DFT results

Sr<sub>2</sub>NiH<sub>5</sub> (I4mm) was studied in r2SCAN meta-GGA, where its net spin moment equals 0.0 μB per atom. Within r2SCAN meta-GGA, K<sub>2</sub>Pd<sub>3</sub>Se<sub>4</sub>S<sub>2</sub> (C2/m) is found to have a net spin moment of 0.0 μB per atom. Mn<sub>3</sub>V<sub>7</sub>O<sub>10</sub> (P2/m) was studied in r2SCAN+rVV10, where its net spin moment equals 0.0 μB per atom. Within DFT (PBE), Rb<sub>4</sub>PdSn<sub>4</sub> (C2/c) is found to have a net spin moment of 0.0 μB per atom. Cs<sub>2</sub>InIO<sub>6</sub> (R-3m) was studied in r2SCAN+rVV10, where its net spin moment equals 0.0 μB per atom. Within r2SCAN meta-GGA, CoAlWO<sub>6</sub> (P312) is found to have a net spin moment of 0.0 μB per atom. BaTiN2 (I-42d) was studied in HSEsol, where its net spin moment equals 0.0 μB per atom. KCoO<sub>2</sub> (P4/nmm) was studied in r2SCAN+U (remark: the magnetic order is undecided), where its net spin moment equals 0.0 μB per atom. Within r2SCAN+U, Cs<sub>3</sub>VBr<sub>2</sub>Cl<sub>3</sub> (Cmcm) is found to have a net spin moment of 0.0 μB per atom. Within r2SCAN+rVV10, NaF·3H2O (Cm) is found to have a net spin moment of 0.0 μB per atom. Within r2SCAN0, LiBeF3 (I41/a) is found to have a net spin moment of 0.0 μB per atom. Within r2SCAN meta-GGA, BaFeO<sub>4</sub> (I4<sub>1</sub>/a) is found to have a net spin moment of 0.0 μB per atom.